First-principles data

At the DD-RSH-CAM level, interstitial Cr in zinc-blende BP (space group F-43m) shows a shortest Cr–B separation, defect charge +2 of 2.08 Å, a shortest Cr–B separation, defect charge +1 of 2.08 Å, a shortest Cr–B separation, defect charge 0 of 2.00 Å and a shortest Cr–B separation, defect charge -1 of 2.03 Å.